[DFT-r2SCAN] CaRuFeP2 (I-4m2), neutral ruthenium-on-phosphorus antisite, periodic cell with 25 atoms (remark: doubtful): DOS near EF (about ±0.4 eV) = 0.528 states/eV per atom, electron spin polarization in an energy window around EF = -3.24 %, total spin magnetic moment of the cell = 2.236 μ_B, max. atomic spin moment ms = 2.038 μ_B
[r2SCAN+rVV10] Ba2Sr7 (P-3m1), neutral Sr vacancy (next to 3 Ba and 5 Sr), 36-atom cell: DOS near EF (about ±0.4 eV) = 1.455 states/eV per atom
[rev-vdW-DF2] TaMoN (P4/nmm), lithium substitutional on molybdenum, dopant: Li, 25%: DOS near EF (about ±0.4 eV) = 0.436 states/eV per atom
[DFT-HSE06] MgCo4Ga3 (R-3m), In substituting for Ga (8-fold site), 1 in 12: DOS near EF (about ±0.4 eV) = 0.204 states/eV per atom
[HSE12s] BaRu2AsP (I4mm), Pb substituting for As, 1 in 5: DOS near EF (about ±0.4 eV) = 0.272 states/eV per atom
[DFT-PBEsol] Nb14ZnSn (P4/mmm): DOS near EF (about ±0.4 eV) = 1.034 states/eV per atom
[DFT-HSE06] ZrTi4N2 (R-3m), neutral Ti vacancy (site 1 of 2), 28-atom cell: DOS near EF (about ±0.4 eV) = 0.599 states/eV per atom
[mBEEF] TaNbMo5P7 (P3m1), arsenic substitutional on phosphorus (site 2 of 7), substituted fraction x = 1/21: DOS near EF (about ±0.4 eV) = 0.422 states/eV per atom
[r2SCAN+SOC] Y3NiAl3Ge2 (P31m), neutral germanium-on-aluminum antisite, periodic cell with 27 atoms: DOS near EF (about ±0.4 eV) = 0.411 states/eV per atom
[GAM] Zr5Al3N (P6_3/mcm), carbon substitutional on nitrogen, substituted fraction x = 1/4: DOS near EF (about ±0.4 eV) = 0.706 states/eV per atom
[HSE12s] Ca5Ag (C2/m): DOS near EF (about ±0.4 eV) = 0.856 states/eV per atom
[DFT-HSE06] IrPd7 (Fm-3m), neutral vacant palladium site (next to 2 Ir and 10 Pd), periodic cell with 32 atoms: DOS near EF (about ±0.4 eV) = 1.066 states/eV per atom